Relaxed structures from a DFT study of interstitial Ag in Ge4Se3S (P-1)

They can include metastable forms and reference structures, such as a clean host or a free molecule. Learned potentials proposed many of the starting structures, and made any amorphous part.

A periodic cell (AgGe32S8Se24, charge +2, net moment 1 μB), relaxed in DD-RSH-CAM:
65
Lattice="-11.7588 0.0165 -0.0215 3.5389 -2.9523 -10.8487 -3.7098 -11.5476 0.0072" pbc="T T T"
Ag 0.214 -8.783 -10.451
Ge -5.872 -13.407 -9.565
Ge -6.924 -7.648 -9.567
Ge -11.736 -13.548 -9.515
Ge -4.567 -4.761 -9.463
Ge -3.382 -10.537 -9.409
Ge 1.331 -4.86 -9.358
Ge -9.178 -10.693 -9.291
Se -2.484 -13.876 -9.169
Se -8.382 -13.771 -9.243
Se -5.901 -10.877 -9.231
Ge -1.375 -7.416 -9.163
Se -7.089 -5.125 -9.235
Se -3.707 -7.991 -9.102
Se -1.248 -5.014 -9.063
Se 0.047 -11.059 -8.997
Se -9.351 -8.127 -9.043
S -8.767 -10.994 -6.962
S -2.974 -10.952 -7.037
Se -6.603 -7.991 -7.027
S -9.949 -5.161 -7.018
S -4.195 -5.061 -7.041
Se -7.591 -2.261 -7.02
Se -1.781 -2.12 -7.019
Se -0.638 -8.01 -6.844
Ge -2.949 -13.356 -6.657
Ge -6.404 -10.54 -6.706
Ge -7.554 -4.786 -6.725
Ge -5.054 -1.861 -6.726
Ge -12.394 -10.585 -6.556
Ge -9.835 -7.526 -6.554
Ge -1.857 -4.612 -6.551
Ge -4.177 -7.445 -6.547
Ge -1.857 -7.097 -4.519
Ge -6.846 -12.614 -4.183
Ge -4.311 -9.775 -4.169
Ge -11.295 -3.965 -4.163
Ge -5.526 -3.872 -4.179
Ge -10.231 -9.716 -4.086
Ge -7.998 -6.897 -4.114
Ge -9 -1.139 -4.12
Se -5.466 -6.457 -4.008
S -3.12 -3.479 -3.938
Se -10.192 -12.258 -3.831
Se -4.307 -12.301 -3.838
S -1.92 -9.443 -3.841
S -7.861 -9.297 -3.784
Se -11.194 -6.506 -3.843
S -8.936 -3.545 -3.801
Se -2.476 -6.44 -1.981
Se -4.854 -9.352 -1.681
Se -11.878 -3.579 -1.677
Se -5.972 -3.574 -1.667
Se -3.554 -0.67 -1.672
Se -10.75 -9.36 -1.606
Ge -4.988 -6.846 -1.588
Se -8.331 -6.432 -1.607
Ge -2.627 -3.908 -1.632
Se -9.449 -0.667 -1.627
Ge -13.288 -9.667 -1.449
Ge -7.386 -9.682 -1.423
Ge -8.491 -3.89 -1.429
Ge -10.841 -6.833 -1.301
Ge -0.193 -1.061 -1.335
Ge -6.052 -1.043 -1.343

A periodic cell (AgGe32S8Se24, charge +1), relaxed in DD-RSH-CAM:
65
Lattice="-11.7588 0.0165 -0.0215 3.5389 -2.9523 -10.8487 -3.7098 -11.5476 0.0072" pbc="T T T"
Ag 0.332 -8.847 -10.416
Ge -5.861 -13.413 -9.561
Ge -11.705 -13.561 -9.512
Ge -6.9 -7.665 -9.548
Ge -4.549 -4.774 -9.46
Ge -3.385 -10.543 -9.422
Ge 1.335 -4.849 -9.376
Ge -9.146 -10.7 -9.264
Ge -1.377 -7.402 -9.336
Se -2.465 -13.862 -9.196
Se -8.364 -13.786 -9.231
Se -5.905 -10.883 -9.226
Se -7.068 -5.141 -9.24
Se -3.716 -7.99 -9.131
Se -1.25 -4.991 -9.097
Se 0.073 -11.079 -8.993
Se -9.311 -8.14 -8.994
S -4.177 -5.078 -7.05
S -2.976 -10.945 -7.046
Se -6.576 -7.99 -7.017
S -9.954 -5.132 -7.03
Se -7.576 -2.275 -7.016
Se -1.757 -2.131 -7.025
S -8.744 -11.012 -6.94
Se -0.673 -7.991 -6.93
Ge -2.926 -13.349 -6.686
Ge -6.377 -10.544 -6.696
Ge -7.55 -4.796 -6.724
Ge -5.034 -1.878 -6.708
Ge -12.394 -10.538 -6.57
Ge -4.137 -7.465 -6.586
Ge -1.831 -4.632 -6.592
Ge -9.905 -7.496 -6.515
Ge -1.874 -7.09 -4.55
Ge -6.844 -12.62 -4.181
Ge -4.319 -9.782 -4.171
Ge -11.283 -3.96 -4.171
Ge -5.524 -3.889 -4.162
Ge -10.21 -9.749 -4.119
Ge -7.988 -6.915 -4.145
Ge -8.978 -1.159 -4.15
Se -5.473 -6.468 -4.017
S -3.122 -3.481 -3.974
Se -4.302 -12.31 -3.852
S -1.922 -9.44 -3.884
Se -11.198 -6.508 -3.894
Se -10.168 -12.291 -3.83
S -7.848 -9.318 -3.789
S -8.914 -3.558 -3.806
Se -2.502 -6.426 -2.024
Se -4.841 -9.361 -1.692
Ge -2.638 -3.898 -1.653
Se -11.862 -3.593 -1.698
Se -9.433 -0.663 -1.66
Se -3.541 -0.683 -1.661
Se -10.751 -9.364 -1.644
Ge -5 -6.836 -1.578
Se -8.353 -6.445 -1.631
Se -5.96 -3.597 -1.626
Ge -13.286 -9.663 -1.496
Ge -7.368 -9.695 -1.428
Ge -10.859 -6.836 -1.353
Ge -8.494 -3.909 -1.431
Ge -0.172 -1.073 -1.35
Ge -6.038 -1.058 -1.335

A periodic cell (AgGe32S8Se24, net moment 1 μB), relaxed in DD-RSH-CAM:
65
Lattice="-11.7588 0.0165 -0.0215 3.5389 -2.9523 -10.8487 -3.7098 -11.5476 0.0072" pbc="T T T"
Ge -4.656 -4.685 -9.844
Ge -5.962 -13.455 -9.562
Ge -1.09 -7.725 -9.567
Ge -7.004 -7.621 -9.624
Ge -11.818 -13.479 -9.496
Ge -9.342 -10.608 -9.491
Ge -3.47 -10.64 -9.502
Ge 1.329 -4.84 -9.52
Se -2.577 -13.851 -9.282
Se -8.432 -13.797 -9.348
Se -5.996 -10.908 -9.276
Se -3.578 -8.118 -9.291
Se -9.492 -8.041 -9.301
Se -1.171 -5.183 -9.298
Se -7.141 -5.097 -9.34
Se -0.097 -10.951 -9.242
S -3.974 -5.28 -7.401
S -10.134 -5.194 -7.155
S -3.003 -10.977 -7.121
Se -6.518 -7.903 -7.101
S -8.837 -10.636 -7.033
Se -0.696 -8.054 -7.043
Se -7.854 -2.262 -7.01
Se -1.825 -2.243 -7.045
Ge -2.993 -13.388 -6.784
Ge -0.633 -10.596 -6.76
Ge -6.439 -10.406 -6.786
Ge -9.954 -7.584 -6.784
Ge -4.004 -7.607 -6.799
Ge -7.799 -4.765 -6.802
Ge -1.681 -4.786 -6.817
Ag -5.281 -3.281 -6.685
Ge -8.576 -12.547 -5.712
Ge -9.066 -1.289 -4.4
Ge -4.321 -9.741 -4.151
Ge -10.261 -9.607 -4.155
Ge -2.03 -6.996 -4.185
Ge -7.896 -6.913 -4.198
Ge 0.433 -4.033 -4.177
Ge -5.396 -3.969 -4.009
Se -11.268 -6.551 -3.875
Se -5.355 -6.5 -3.878
S -8.938 -3.642 -3.882
Ge -2.952 -1.209 -3.897
Se -4.218 -12.312 -3.822
Se -10.223 -12.187 -3.822
S -1.967 -9.379 -3.766
S -7.864 -9.327 -3.824
S -3.005 -3.597 -3.719
Se -9.38 -0.751 -1.761
Se -10.743 -9.385 -1.659
Se -4.902 -9.368 -1.671
Se -8.336 -6.452 -1.68
Se -2.444 -6.532 -1.652
Se -11.797 -3.642 -1.679
Se -5.985 -3.576 -1.56
Ge -8.526 -3.912 -1.459
Se -3.551 -0.641 -1.533
Ge -13.248 -9.78 -1.362
Ge -7.428 -9.611 -1.435
Ge -10.834 -6.852 -1.345
Ge -4.946 -6.852 -1.348
Ge -2.541 -4.027 -1.329
Ge -0.076 -1.139 -1.253
Ge -6.024 -1.063 -1.235

A periodic cell (AgGe32S8Se24, charge -1), relaxed in DD-RSH-CAM with forces of up to 0.12 eV/Å left:
65
Lattice="-11.7588 0.0165 -0.0215 3.5389 -2.9523 -10.8487 -3.7098 -11.5476 0.0072" pbc="T T T"
Ge -5.807 -13.5 -9.565
Ge -9.304 -10.481 -9.615
Ge -1.087 -7.607 -9.574
Ge -11.727 -13.437 -9.534
Ge -3.343 -10.575 -9.497
Ge -6.974 -7.65 -9.54
Ge -4.506 -4.866 -9.478
Ge 1.379 -4.761 -9.431
Se -8.318 -13.885 -9.258
Se -5.855 -10.952 -9.338
Se -2.469 -13.783 -9.188
Se -0.027 -10.904 -9.231
Se -9.462 -8.003 -9.153
Se -3.565 -8.043 -9.231
Se -7.034 -5.136 -9.197
Se -1.152 -5.09 -9.216
S -8.608 -11.092 -7.295
S -2.988 -10.905 -7.109
Se -6.475 -8.055 -7.051
S -4.047 -5.174 -7.092
S -9.979 -5.047 -7.063
Se -0.726 -7.941 -7.034
Se -7.575 -2.198 -7.037
Se -1.727 -2.198 -7.038
Ge -6.26 -10.619 -6.861
Ge -0.604 -10.468 -6.774
Ge -5.011 -1.908 -6.768
Ge -2.91 -13.305 -6.66
Ge -3.98 -7.577 -6.711
Ge -7.583 -4.735 -6.685
Ge -1.682 -4.745 -6.712
Ge -10.025 -7.442 -6.639
Ag -9.374 -9.701 -5.367
Ge -6.844 -12.649 -4.102
Ge -12.639 -12.465 -4.089
Ge -7.769 -7.024 -4.091
Ge -11.197 -3.98 -4.116
Ge -5.443 -3.915 -4.094
Ge -11.457 -10.168 -4.013
Ge -4.555 -9.623 -4.028
Ge -2.078 -6.803 -4.047
Se -10.09 -12.527 -3.875
Se -11.291 -6.519 -3.872
Se -4.323 -12.194 -3.836
S -7.416 -9.36 -3.762
Se -5.293 -6.484 -3.793
S -8.876 -3.783 -3.787
S -3.06 -3.512 -3.775
S -2.111 -9.135 -3.577
Se -10.849 -9.423 -1.617
Se -8.293 -6.605 -1.603
Se -2.453 -6.341 -1.559
Se -5.946 -3.676 -1.593
Se -11.846 -3.531 -1.645
Se -3.543 -0.702 -1.613
Se -9.467 -0.597 -1.623
Se -4.829 -9.362 -1.502
Ge -8.499 -4.052 -1.482
Ge -7.383 -9.69 -1.42
Ge -10.809 -6.897 -1.388
Ge -2.614 -3.809 -1.406
Ge -6.054 -1.124 -1.395
Ge -0.193 -1.025 -1.352
Ge -4.945 -6.805 -1.289
Ge -13.353 -9.624 -1.221
